At the DFT-HSE06 level, a neutral Ga vacancy defect (Vac_Ga) (site 3 of 4) in Ga6P2As3Sb in Pmm2, #25 (24-atom supercell, referenced to the pure elements) (remark: doubtful: it includes the strain energy of another functional's geometry) shows a ΔEf of 4.40 eV.
According to MS1, a Ge dopant on a C site (Ge_C) in LuB2C in Pbam, #55 (1 out of 8) has a density of states within about 0.4 eV of the Fermi energy of 0.179 states/eV per atom.
At the DFT-r2SCAN level, a Sc dopant on a Cr site (Sc_Cr) (12-fold site) in Cr23C6 in Fm-3m, #225 (1 out of 23) shows a density of states within about 0.4 eV of the Fermi energy of 0.802 states/eV per atom.
According to DFT (LDA), an In dopant on a Zn site (In_Zn) in Zn2Pd9Hf in P4/mmm, #123 (1 out of 4) has a density of states within about 0.4 eV of the Fermi energy of 0.771 states/eV per atom.
At the DFT-PBEsol level, the (10-10) surface of Ti2Cu3Si in P63/mmc (8.4 Å film) shows a calculated band gap Eg of 0.00 eV.
At the MS2 level, the SnPb5S4Se2(10-10) surface in P-3m1, #164 (film thickness 3.6 Å) shows an electron affinity χ of 3.77 eV.
At the LDA (VWN) level, a Bi dopant on a Te site (Bi_Te) (next to 1 V and 2 Zr) in VZr3Te8 in R-3m, #166 (1 out of 16) shows a density of states within about 0.4 eV of the Fermi energy of 0.580 states/eV per atom, a spin polarization near the Fermi level of 27.79 %, a total spin moment ms of the cell of 2.392 μB and a largest local spin magnetic moment μ_spin of 1.496 μB.
At the r2SCAN+D3(BJ) level, Pt2Pd7 in P-31m shows a calculated band gap Eg of 0.00 eV.